Calculated properties

ZrMn4Al (F-43m, no. 216) was studied in r2SCAN, where its volume scaling exponent of the magnetic moment equals 2.17 and its bulk modulus −V(∂P/∂V) equals 49.6 GPa.

Within r2SCAN, Pt12In3Ge (P4/mmm) is found to have a germanium 4s occupation number per atom of 1.6, a mean energy of the filled germanium 4s states measured from the Fermi level of -8.72 eV, a germanium 4p occupation number per atom of 2.5 and a mean energy of the filled germanium 4p states measured from the Fermi level of -5.35 eV.

ScPt2Si2 (P4/nmm, no. 129) was studied in r2SCAN, where its EFG tensor eigenvalue Vzz for Sc equals 2.26 ×10²¹ V/m², its asymmetry parameter η of the Sc EFG tensor equals 0.00, its size of the Sc NMR quadrupolar coupling CQ equals 12.0 MHz and its highest Sc NQR frequency equals 2.58 MHz.

Sc2MgC (P6_3/mmc, no. 194) was studied in r2SCAN, where its unscreened plasma frequency equals 1.86 eV, its vF,rms equals 2.68 ×10⁵ m/s, its figure of merit ρ0λ equals 40.6 ×10⁻¹⁶ Ω m², its lowest free-carrier plasma energy equals 1.24 eV, its maximum plasma frequency equals 2.11 eV and its electrical resistivity times electron mean free path (ρ·λ) for transport along the best axis equals 32.9 ×10⁻¹⁶ Ω m².

spodiosite-type Ca2(PO4)Cl was studied in r2SCAN, where its incompressibility equals 73 GPa.

MgPd14In (P4/mmm, no. 123) was studied in r2SCAN, where its EFG tensor eigenvalue Vzz for Mg equals -0.20 ×10²¹ V/m², its asymmetry parameter η of the Mg EFG tensor equals 0.00, its size of the Mg NMR quadrupolar coupling CQ equals 0.974 MHz, its highest Mg NQR frequency equals 0.292 MHz, its EFG tensor eigenvalue Vzz for In equals -0.51 ×10²¹ V/m² and its asymmetry parameter η of the In EFG tensor equals 0.00.

Na2MnF4 (Pbam, no. 55) was studied in r2SCAN+U, where its calculated minimum direct band gap equals 3.86 eV.

LaFe5Ga7 (Imm2, no. 44) was studied in r2SCAN, where its V/N equals 15 Å³ per atom.

Within r2SCAN+rVV10, TlLaCdCl6 (P-31c) is found to have an average Tl Bader charge of 0.79 e, an average La Bader charge of 2.13 e, an average Cd Bader charge of 1.23 e and an average Cl Bader charge of -0.69 e.

Cs2U3(HPO3)4(PO4)2 (C2/m, no. 12) was studied in r2SCAN+U, where its μ_0M_s equals 0.13 T.

BaPt(AsO4)2 (P-3, no. 147) was studied in r2SCAN, where its elastic constant C11 equals 114 GPa, its elastic constant C12 equals 36.3 GPa, its elastic constant C13 equals 38.6 GPa, its elastic constant C33 equals 72.6 GPa, its elastic constant C44 equals 43.9 GPa and its elastic constant C14 equals 7.5 GPa.

ThTl (Pbcm) was studied in r2SCAN, where its unscreened plasma frequency equals 1.84 eV, its vF,rms equals 2.17 ×10⁵ m/s, its figure of merit ρ0λ equals 34.2 ×10⁻¹⁶ Ω m², its lowest free-carrier plasma energy equals 1.24 eV, its maximum plasma frequency equals 2.35 eV and its electrical resistivity times electron mean free path (ρ·λ) for transport along the best axis equals 21.7 ×10⁻¹⁶ Ω m².